DFT results

formula; space group; system; method; remark; result
MoSSe; P3̄m1, trigonal; +4.5% uniaxial strain along [0001], other dimensions held; PBE+D3(BJ); -; "mean nearest-neighbour distance 2.448 Å; d_min(Mo–first shell) 2.408 Å; longest Mo–X distance (X = first-shell neighbor) 2.527 Å"
HfSnSeS₃; -; sheet, +1.6% uniaxial strain in its plane, at right angles to a shortest lattice vector, other dimensions held; DFT-PBE; -; "mean nearest-neighbour distance 2.584 Å; vertical height h between the lowest and highest atoms 3.245 Å; d_min(Sn–first shell) 2.583 Å; longest Sn–X distance (X = first-shell neighbor) 2.683 Å"
Pd₂In₂Bi; P3m1, trigonal; on the lattice of Ni2In2Bi; DFT-PBE; -; "mean nearest-neighbour distance 2.731 Å; mean first-shell distance ⟨R⟩ for the Pd site 2.827 Å"
Rb2O6IBr; Cm; on the lattice of Cs2O6IBr; DFT-PBEsol; doubtful; mean nearest-neighbour distance 2.022 Å
Fe₂IrPd; P4/mmm, tetragonal; +1.6% biaxial strain in the (001) plane, other dimensions held; DFT-PBE; -; "mean nearest-neighbour distance 2.645 Å; d_min(Pd–first shell) 2.718 Å; longest Pd–X distance (X = first-shell neighbor) 2.796 Å"
ZrTi₃S₄Se₄; P3m1, trigonal; on the lattice of ZrSn3S4Se4; rev-vdW-DF2; -; "mean nearest-neighbour distance 2.568 Å; average Ti-site bond length (6 nearest neighbors) 2.545 Å"
SrCaZr₂O₆; Imm2, orthorhombic; on the lattice of SrCaRu2O6; DFT (r2SCAN); -; "mean nearest-neighbour distance 2.063 Å; average Zr-site bond length (6 nearest neighbors) 2.022 Å"
Hf₂ZrVN₄; Cmmm, orthorhombic; on the lattice of Hf2ZrNbN4; DFT-PBEsol; -; "mean nearest-neighbour distance 2.221 Å; average V-site bond length (6 nearest neighbors) 2.201 Å"